Pd4Se in P-421c, under biaxial strain of -3% in the (001) plane
functional: DFT (r2SCAN)
lattice parameter a: 5.114 angstrom
cell parameter along the c axis: 5.978 angstrom
crystal density: 10.72 g cm⁻³
average distance from each atom to its closest neighbor: 2.432 angstrom
minimum distance from Se to its nearest neighbors: 2.432 angstrom
maximum distance from Se to its first-shell neighbors: 2.547 angstrom
expt.: unstrained Pd4Se (P-421c): density 10.74 g/cm³ (pycnometry); unstrained Pd4Se (tetragonal, P-421c): a = 5.232, c = 5.647 Å

Ti2ZrN in Cmmm
functional: DFT-PBEsol
E_form: -1.11 eV atom⁻¹

YBa3 in P-6m2
functional: DFT (r2SCAN)
volume per atom: 52.0 Å³/atom

Pt3NbTa in Cmcm
functional: hybrid DFT (HSE06)
volume per atom: 15.9 Å³/atom

PdBaO3 in P63mc
functional: DFT-PBEsol
mean electronic dielectric constant ε_∞: 5.746
orientationally averaged refractive index in the long-wavelength limit: 2.397

CaO3 in Aea2, +1% biaxial strain in the (001) plane
functional: DFT-PBEsol
static relative permittivity: 9.8

Pt4MoW in P4/mmm, +2.4% uniaxial deformation along [001]
functional: SevenNet-l3i5 (machine-learned potential)
volume per atom: 15.8 Å³/atom

BiHgOS in C2
functional: MACE-MPA-0 (machine-learned potential)
volume per atom: 22.9 Å³/atom

Br3F in Cmc21, under an applied pressure of 4 GPa
functional: DFT (LDA)
lowest optical phonon frequency at Γ (imaginary shown as negative): 25.40 cm⁻¹

CuNiY2C in P4/mmm
functional: DFT (r2SCAN)
ρ_0λ along c: 7.758 10⁻¹⁶ Ω m²

delafossite GaAgO2 in R-3m, under +3% shear between [11-20] and [0001]
functional: DFT (r2SCAN)
lowest optical phonon frequency at Γ (imaginary shown as negative): 79.68 cm⁻¹

BiLi2NaBr6 in R3
functional: WC
E_form: -1.40 eV atom⁻¹

Ga2AsBi in I-42d
functional: PET-MAD-S 1.6 (machine-learned potential)
lowest optical phonon frequency at Γ (imaginary shown as negative): 52.97 cm⁻¹

MoTa2N3 in R32, [0001] axis strained by +2%, remaining dimensions unchanged
functional: DFT (r2SCAN)
remark: without LO-TO splitting
highest optical phonon frequency at Γ: 564 cm⁻¹

PbCaN2 in I-42d
functional: DFT-PBEsol
harmonic average of the effective mass of holes over crystal directions: 1.063 m₀

Zr2SiGeO8 in I-4m2, (110) biaxial strain, ε_∥ = +2%, ε_⊥ = 0
functional: rMGGAC
calculated E_g^dir: 5.336 eV